Within r2SCAN+rVV10, Y,Ce-codoped polar orthorhombic (Pca2_1) ZrO₂ with Y on 6.25% and Ce on 3.12% of the cation sites and compensating vacancies on 1.56% of the O sites (fully relaxed, one Zr₂₉Y₂CeO₆₃ SQS, uniform shift-across (SA) switching path through Pbcm, O passing through the cation planes) (remark: this method missed its lab check; real films switch at far lower fields) is found to have an ideal coercive field from the steepest point of the switching energy profile, forward of 13.5 MV/cm and a theoretical intrinsic coercivity from the steepest slope of the polarization-reversal path, backward of 17.0 MV/cm.

Within r2SCAN, C on Si's site next to Mg on Si's site in alpha-quartz SiO2 (P3221) (charge -1, C1 symmetry, local vibrational mode: the highest of 2, mainly a stretch of O-C) is found to have a fraction of the mode's kinetic energy localized on the defect's C atom of 0.65, a fractional contribution to the kinetic energy of the mode from one oxygen atom located 1.22 Å from the defect carbon of 0.33 and a tilt of the defect C atom's oscillation direction away from the c-axis of 45 degrees.

the reaction MoH2Cp2* → MoHCp2* + H* on Si-terminated Mo3Si(110) was studied in rev-vdW-DF2, where its Mo-H bond length in the transition state (breaking bond) equals 2.53 Å, its ν‡ (magnitude of the imaginary frequency, fixed slab) equals 359 1/cm, its transition-state net Bader charge of the adsorbate equals -0.68 e and its ZPVE correction to the forward barrier height equals -0.02 eV.

Within r2SCAN, thiospinel CuIr2S4 (Fd-3m) (r2SCAN structure) is found to have an areal ballistic conductance for transport normal to the (001) plane of 0.297 ×10¹⁵ S/m², an areal ballistic conductance for transport normal to the (110) plane of 0.306 ×10¹⁵ S/m² and an areal ballistic conductance for transport normal to the (111) plane of 0.296 ×10¹⁵ S/m².

Within r2SCAN+rVV10, La substituting for Hf paired with an O vacancy at the 180° domain wall on (010) in polar orthorhombic (Pca2₁) HfO₂ (Pbca-type DW (tetragonal-mode reversal, no polar-layer shift), charge state +1, complex at (0, 0, 0) and (-0.25, -0.25, 0.25) of the nonpolar parent, 3-coordinate O site, 53 Å² of DW per complex) (remark: not checked against measurements; uncorrected for its images' field, which can attract the wall) is found to have a defect–domain-wall binding energy (positive = attractive) of 0.006 eV and an absolute energy difference between the two domains of 0.000 eV.

Interstitial Ta in cubic SrTiO3 (Pm-3m) was studied in HSE06 (remark: this charge state isn't settled), where its d_NN(Ta–O) at q = +5 equals 1.82 Å.

Hg incorporated on the Ga sublattice (Hg_Ga) in beta-Ga₂O₃ (Ga site in a shell of 6 O, mean radius 2.00 Å, charge states 0 and -1 with net moments of 1 μB and 0 μB respectively) was studied in HISS + one-dimensional multiphonon theory with HSE06 coupling (remark: the host also self-traps holes; from an extrapolated curve; other routes probably dominate; near or past the s-wave limit, so it only shows fast capture; such values missed their lab check badly, and real capture can be far faster), where its direct nonradiative multiphonon hole capture cross section at T = 300 K, initial charge state -1 equals 9.1e-17 cm².

the aqueous-phase reaction of H2O with SiH₂(OH)-SiH(SiH₃)₂ (Si cluster model) that breaks the Si-Si bond (alternative associative route rather than the lowest found, in neat water with 3 additional explicit waters) was studied in LC-ωPBE-D3(BJ)/SMD//B3LYP-D4 (remark: this method missed its lab check), where its ΔG‡(25 °C, largest rise from reactants or any earlier minimum) equals 98.0 kJ mol⁻¹.